Simulation summary

Q: What does HSEsol give for the (101) facet of Rb2TeBr6 (I4/m) (12.4 Å thick layer)?
A: The ionization energy is 6.63 eV.

Task: estimate the DFT (LDA) result for Cd substituting for Ag (site 2 of 4) in Ag4HgGe2S7 (Cc) (1 in 8).
Answer: calculated maximum gap around the Fermi energy 0.330 eV and calculated E_LUMO − E_HOMO 0.000 eV

Task: estimate the DFT-r2SCAN result for the (001) facet of SrPtIn (P2_13) (7.0 Å thick layer).
Answer: nearest-neighbor distance averaged over all atoms 2.728 Å, vertical distance between the film's topmost and bottommost nuclei 5.761 Å and minimum atomic pair distance r_min 2.601 Å

Q: What does DFT-PBEsol give for the (100) surface of PtNi2 (C2/m) (15.4 Å film)?
A: The density of states within about 0.2 eV of the Fermi energy is 1.621 states/eV per atom, the degree of spin polarisation around EF is -63.62 % and the maximum site-projected spin moment is 0.856 μB.

Task: estimate the DFT-HSE06 result for AgCu2PSe4 (I-42m).
Answer: calculated minimum direct energy gap 1.293 eV

Task: estimate the DFT-r2SCAN result for TaNb5Co4Cu2 (I4/mmm).
Answer: calculated band gap 0.00 eV

Task: estimate the WC result for substitutional chlorine on the tellurium site in Sn2SSe2Te (C2/m) (substitution level 1/4) (remark: doubtful: it includes the strain energy of another functional's geometry).
Answer: substitutional energy -1.46 eV

Q: What does DFT-PBEsol give for neutral tin on the nickel site in Ni3Sn7 (Im-3m) (supercell of 40 atoms, under tin-rich conditions)?
A: The energy of formation is 1.28 eV.

Q: What does SCAN+rVV10 give for a (100)-oriented film of TiNb2Ga2 (~14 Å thick, indexed on the ordered crystal's axes, outermost Ga replaced by In)?
A: The total magnetic moment per atom is 0.20 Bohr magnetons per atom.

Q: What does DFT-PBEsol give for CoRu5Ni6Cu3 (P31m)?
A: The density of states within about 0.4 eV of the Fermi energy is 1.172 states/eV per atom, the degree of spin polarisation around EF is -6.13 %, the maximum site-projected spin moment is 0.682 μB and the formation energy referenced to the P-3m1 phases of Co2Ni2Cu and Ru2Ni2Cu is 11.05 meV per atom.

Q: What does DFT-PBEsol give for the (110) facet of WPt2Cu (P4/mmm) (7.8 Å thick layer)?
A: The surface energy is 2.73 J/m2.

Task: estimate the DFT-r2SCAN result for Ta3VMn4Co8 (Pm-3m).
Answer: density ρ 10.39 g/cm^3, nearest-neighbor distance averaged over all atoms 2.531 Å, unit-cell edge length a 5.901 Å, mean Ta–neighbor distance (8 nearest neighbors) 2.571 Å and mean V–neighbor distance (8 nearest neighbors) 2.507 Å